First-principles data

Crystal	Symmetry	Case	Functional	Remark	Result
second transition state for cleavage of the In–P bond in the InP cluster model In(OH)2(H2O)-PH2 by OH⁻ in water	-	no further explicit waters, etchant at 1 mol/L, hydrolysis; at this point: H transfer	ωB97M-V/SMD//B3LYP-D4	-	Wiberg bond order between the central In and the leaving P 0.05; intrinsic atomic orbital (IAO) charge on the In center 1.61 e; leaving-phosphorus IAO charge -0.52 e
unmodified copper (110)	-	ordered monolayer of the carboxylic acid C19H38O2 (R-COOH → RCOO* + ½ H2, R = octadecyl)	optB88-vdW on rev-vdW-DF2 geometries	not checked against measurements; a thicker slab binds a little more weakly; a small difference, which magnifies errors	reaction energy per additional molecule as coverage goes from 3.72 to 4.46 nm⁻² (negative if favourable) -3.8 eV; reaction energy per additional molecule as coverage goes from 4.46 to 5.58 nm⁻² (negative if favourable) -2.9 eV
amorphous In-Ga-Zn oxide (In:Ga:Zn = 2:3:1)	-	In atom (bonded to 5 O; 3.95 Å from the defect) at an O vacancy holding one H (charge +1; as H on metal; the missing O was bonded to 2 In and 1 Ga; nearest metals Ga at 1.9 Å, In at 1.9 Å, In at 2.5 Å, Ga at 2.9 Å and Zn at 3.0 Å)	r²SCAN	such values missed their lab check, which had only other elements; a learned potential made the glass	indium-115 quadrupolar coupling C_Q 336 MHz; electric field gradient asymmetry parameter 0.60
MoSi2	I4/mmm	Cd diffusion via vacancies, Si-site species + V_Si pair, chemical-potential range cut off by elemental precipitation or spontaneous vacancies, stability against other compounds not imposed	optB86b-vdW on r2SCAN geometries	the same calculation in r2SCAN missed its lab check; may not be converged with the cell's size; diffusion in real samples may be far faster	Mo-rich activation energy for diffusion via equilibrium vacancies 2.37 eV; Si-rich activation energy for diffusion via equilibrium vacancies 3.06 eV